At the PBEsol + a wind-force scattering model level, the migration of a lattice Al atom into a neighboring V_Al site in AuAl (#11) (hop of 3.43 Å from Al Wyckoff position 2e (closest atom Au, 2.59 Å away) to a symmetry-equivalent position, Δr = (0, -1, 0) in reduced coordinates of the β = 92° cell) (remark: the same calculation in r2SCAN missed its lab check) shows an electron-wind parameter K = ρZ_wind for I ∥ jump vector, counted negative when the wind drives the atom along the electron flow of -53 μΩ cm.
At the PBEsol + a wind-force scattering model level, the jump of one solute Pt atom into a neighboring Al vacancy in Al (Fm-3m) (2.83 Å jump with fractional vector 0, 0.5, 0.5) (remark: the same calculation in r2SCAN missed its lab check) shows an electron-wind parameter K = ρZ_wind for I ∥ jump vector, counted negative when the wind drives the atom along the electron flow of -386 μΩ cm.
At the r2SCAN + a wind-force scattering model level, the jump of one host Co atom into a neighboring Co vacancy in CoSi (P213) (2.7 Å jump with fractional vector 0.21, -0.29, 0.5) (remark: this method missed its lab check; the scattering model may not suit this case; may be far off, as the crystal has few carriers; its sign is often wrong in transition metals) shows an electron-wind parameter K = ρZ_wind for I ∥ jump vector, counted negative when the wind drives the atom along the electron flow of -610 μΩ cm.
At the PBEsol + a wind-force scattering model level, the migration of a lattice Al atom into a neighboring V_Al site in Al$_8$Mo$_3$ (#12) (Al(4i, NN Al at 2.65 Å) → Al(4i, NN Al at 2.68 Å), jump distance 2.69 Å, fractional displacement (0.04, -0.5, -0.19), cell angle β = 101°) (remark: the same calculation in r2SCAN missed its lab check; the scattering model may not suit this case; may be far off, as the crystal has few carriers; the calculated sign isn't robust; its sign is often wrong in transition metals) shows an electron-wind parameter K = ρZ_wind for I ∥ jump vector, counted negative when the wind drives the atom along the electron flow of -456 μΩ cm.
At the LAK + a wind-force scattering model level, the migration of a lattice Si atom into a neighboring V_Si site in HfSi$_2$ (#63) (Si(4c) → Si(4c), d = 3.41 Å, jump vector (-0.5, 0.2, 0) in units of a, b, c, shortest Si-Si distance 2.58 Å at the initial site and 2.39 Å at the final site, Si being the nearest neighbor at both) (remark: the same calculation in r2SCAN missed its lab check; its sign is often wrong in transition metals) shows an electron-wind parameter K = ρZ_wind for I ∥ jump vector, counted negative when the wind drives the atom along the electron flow of -50 μΩ cm.
According to PBEsol + a wind-force scattering model, the jump of one host Al atom into a neighboring Al vacancy in Al6Re (Cmcm) (2.66 Å jump with fractional vector 0.35, 0, 0, from the 8e Al site to an equivalent one) (remark: the same calculation in r2SCAN missed its lab check; its sign is often wrong in transition metals) has an electron-wind parameter K = ρZ_wind for I ∥ jump vector, counted negative when the wind drives the atom along the electron flow of 53 μΩ cm.
At the r2SCAN + a wind-force scattering model level, the impurity-diffusion jump of one antimony atom into a neighboring molybdenum vacancy in Mo (#229) (2.73 Å hop along (0.5, 0.5, 0.5) in fractional coordinates) (remark: this method missed its lab check; its sign is often wrong in transition metals) shows an electron-wind parameter K = ρZ_wind for I ∥ jump vector, counted negative when the wind drives the atom along the electron flow of 78 μΩ cm.
According to RPBE + a wind-force scattering model, the migration of a lattice Nb atom into a neighboring V_Nb site in Al$_3$Nb (#139) (3.83 Å hop along (-1, 0, 0) in fractional coordinates, D0_22 phase) (remark: the same calculation in r2SCAN missed its lab check; the scattering model may not suit this case; may be far off, as the crystal has few carriers; another atom leaves its site on the way; its sign is often wrong in transition metals) has an electron-wind parameter K = ρZ_wind for I ∥ jump vector, counted negative when the wind drives the atom along the electron flow of -277 μΩ cm.
At the PBEsol + a wind-force scattering model level, the migration of a lattice Si atom into a neighboring V_Si site in Zr$_2$Si (#140) (2.65 Å hop along (0, 0, -0.5) in fractional coordinates) (remark: the same calculation in r2SCAN missed its lab check; the scattering model may not suit this case; its sign is often wrong in transition metals) shows an electron-wind parameter K = ρZ_wind for I ∥ jump vector, counted negative when the wind drives the atom along the electron flow of 407 μΩ cm.
According to LAK + a wind-force scattering model, the impurity-diffusion jump of one antimony atom into a neighboring iridium vacancy in Ir (#225) (2.72 Å hop along (0, 0.5, 0.5) in fractional coordinates) (remark: the same calculation in r2SCAN missed its lab check; its sign is often wrong in transition metals) has an electron-wind parameter K = ρZ_wind for I ∥ jump vector, counted negative when the wind drives the atom along the electron flow of 82 μΩ cm.
According to RPBE + a wind-force scattering model, the migration of a lattice Si atom into a neighboring V_Si site in ScSi (#63) (2.43 Å hop along (0, -0.16, -0.5) in fractional coordinates) (remark: the same calculation in r2SCAN missed its lab check; not relaxed in its magnetic state; its sign is often wrong in transition metals) has an electron-wind parameter K = ρZ_wind for I ∥ jump vector, counted negative when the wind drives the atom along the electron flow of 134 μΩ cm.
At the PBEsol + a wind-force scattering model level, the migration of a lattice Hf atom into a neighboring V_Hf site in Hf$_2$Si (#140) (2.91 Å hop along (-0.31, 0.31, 0) in fractional coordinates) (remark: the same calculation in r2SCAN missed its lab check; its sign is often wrong in transition metals) shows an electron-wind parameter K = ρZ_wind for I ∥ jump vector, counted negative when the wind drives the atom along the electron flow of 301 μΩ cm.
At the LAK + a wind-force scattering model level, the migration of a lattice Si atom into a neighboring V_Si site in MoSi$_2$ (#139) (2.58 Å hop along (0, 0, 0.33) in fractional coordinates) (remark: the same calculation in r2SCAN missed its lab check; the scattering model may not suit this case; may be far off, as the crystal has few carriers; its sign is often wrong in transition metals) shows an electron-wind parameter K = ρZ_wind for I ∥ jump vector, counted negative when the wind drives the atom along the electron flow of 25 μΩ cm.
According to r2SCAN + a wind-force scattering model, the impurity-diffusion jump of one manganese atom into a neighboring tantalum vacancy in Ta (#229) (2.86 Å hop along (0.5, 0.5, 0.5) in fractional coordinates) (remark: this method missed its lab check; its sign is often wrong in transition metals) has an electron-wind parameter K = ρZ_wind for I ∥ jump vector, counted negative when the wind drives the atom along the electron flow of 58 μΩ cm.
At the RPBE + a wind-force scattering model level, the migration of a lattice Si atom into a neighboring V_Si site in OsSi (#221) (2.94 Å hop along (1, 0, 0) in fractional coordinates) (remark: the same calculation in r2SCAN missed its lab check; the scattering model may not suit this case; the calculated sign isn't robust; its sign is often wrong in transition metals) shows an electron-wind parameter K = ρZ_wind for I ∥ jump vector, counted negative when the wind drives the atom along the electron flow of -11 μΩ cm.
At the r2SCAN + a wind-force scattering model level, the impurity-diffusion jump of one vanadium atom into a neighboring ruthenium vacancy in Ru (#194) (2.7 Å hop along (1, 1, 0) in fractional coordinates) (remark: this method missed its lab check; its sign is often wrong in transition metals) shows an electron-wind parameter K = ρZ_wind for I ∥ jump vector, counted negative when the wind drives the atom along the electron flow of 133 μΩ cm.
According to RPBE + a wind-force scattering model, the jump of one solute Ti atom into a neighboring Cu vacancy in Cu (Fm-3m) (2.53 Å jump with fractional vector 0, 0.5, 0.5) (remark: the same calculation in r2SCAN missed its lab check) has an electron-wind parameter K = ρZ_wind for I ∥ jump vector, counted negative when the wind drives the atom along the electron flow of -348 μΩ cm.
According to LAK + a wind-force scattering model, the migration of a lattice Pt atom into a neighboring V_Pt site in PtSi (#62) (2.9 Å hop along (0.01, -0.5, -0.38) in fractional coordinates) (remark: the same calculation in r2SCAN missed its lab check; the crystal distorts easily, so it may depend on the cell; its sign is often wrong in transition metals) has an electron-wind parameter K = ρZ_wind for I ∥ jump vector, counted negative when the wind drives the atom along the electron flow of -272 μΩ cm.
At the RPBE + a wind-force scattering model level, the jump of one solute Cr atom into a neighboring Nb vacancy in Nb (Im-3m) (2.86 Å jump with fractional vector 0.5, 0.5, 0.5) (remark: the same calculation in r2SCAN missed its lab check; its sign is often wrong in transition metals) shows an electron-wind parameter K = ρZ_wind for I ∥ jump vector, counted negative when the wind drives the atom along the electron flow of 63 μΩ cm.
At the PBEsol + a wind-force scattering model level, the jump of one solute Rh atom into a neighboring Ag vacancy in Ag (Fm-3m) (2.9 Å jump with fractional vector 0, 0.5, 0.5) (remark: the same calculation in r2SCAN missed its lab check) shows an electron-wind parameter K = ρZ_wind for I ∥ jump vector, counted negative when the wind drives the atom along the electron flow of -349 μΩ cm.
According to PBEsol + a wind-force scattering model, the impurity-diffusion jump of one iridium atom into a neighboring gold vacancy in Au (#225) (2.92 Å hop along (0, 0.5, 0.5) in fractional coordinates) (remark: the same calculation in r2SCAN missed its lab check; may depend on the cell's size) has an electron-wind parameter K = ρZ_wind for I ∥ jump vector, counted negative when the wind drives the atom along the electron flow of -369 μΩ cm.
According to LAK + a wind-force scattering model, the migration of a lattice Al atom into a neighboring V_Al site in Al$_5$Mo (#167) (hop of 2.83 Å from Al Wyckoff position 12c to a symmetry-equivalent position, Δr = (-0.33, -0.67, 0) in reduced coordinates) (remark: the same calculation in r2SCAN missed its lab check; its sign is often wrong in transition metals) has an electron-wind parameter K = ρZ_wind for I ∥ jump vector, counted negative when the wind drives the atom along the electron flow of -54 μΩ cm.
At the r2SCAN + a wind-force scattering model level, the jump of one host Si atom into a neighboring Si vacancy in Pd2Si (P-62m) (3.5 Å jump with fractional vector 0, 0, 1, from the 1b Si site to an equivalent one) (remark: this method missed its lab check; the crystal distorts easily, so it may depend on the cell; may depend on the cell's size; another atom leaves its site on the way; its sign is often wrong in transition metals) shows an electron-wind parameter K = ρZ_wind for I ∥ jump vector, counted negative when the wind drives the atom along the electron flow of 75 μΩ cm.
According to LAK + a wind-force scattering model, the migration of a lattice Al atom into a neighboring V_Al site in Al$_3$Ir (#194) (Al(2b) → Al(4f) jump, 2.8 Å, fractional vector (0.67, 0.33, -0.17)) (remark: the same calculation in r2SCAN missed its lab check; the lattice has imaginary phonons in one or more functionals; its sign is often wrong in transition metals; the jump passes through an intermediate minimum) has an electron-wind parameter K = ρZ_wind for I ∥ jump vector, counted negative when the wind drives the atom along the electron flow of -98 μΩ cm.